Simulation summary

crystal & method & distance to the nearest Ir atom (at its lowest site) [Å] & height above the clean surface's outermost atom (at its lowest site) [Å] & Bader charge (at its lowest site) [e] & magnitude of its Hirshfeld spin moment (at its lowest site) [μB] & energy in the hcp hollow less that in the fcc hollow [eV] \\
\hline
yttrium adatom on iridium (111) & r²SCAN+rVV10 & 2.67 & 2.15 & 1.59 & 0.00 & -0.176 \\